At the r2SCAN+rVV10 level, hexagonal Tc(0001)/orthorhombic AgCu2PS4(010) shows a shortest film–substrate distance of 2.28 Å and an interface dipole potential of -0.23 eV.